DFT results

r²SCAN predicts that the (021) surface of Pd4Si (space group Cmmm) has a surface energy per unit area of 1.54 J m⁻².

r2SCAN+rVV10 predicts that Nb2Te2Se (space group P21/m) has a formation enthalpy of -0.66 eV atom⁻¹.

r²SCAN predicts that the (001) surface of CaAl12 (space group I4/mmm) has a WF of 4.03 eV.

r2SCAN+rVV10 predicts that the (10-1) surface of Sb3Te2Se2 (space group C2/m) has a surface energy per unit area of 0.30 J m⁻².

HSE06 predicts that K2DyCl5 (space group Pnma) (remark: 4f levels left out) has a theoretical direct band gap of 6.47 eV.

r²SCAN predicts that the (110) surface of chalcopyrite MgGeAs2 has a semilocal electron affinity χ = E_vac − EC of 3.99 eV and an IE (semilocal DFT) of 5.21 eV.

r²SCAN predicts that the (010) surface of SnVO4 (space group Cmmm) has an energy of adsorption of CO at a metal or metalloid ion site of -0.35 eV.

r²SCAN predicts that YZrF7 (space group P2_1) has a bulk elastic modulus of 52 GPa.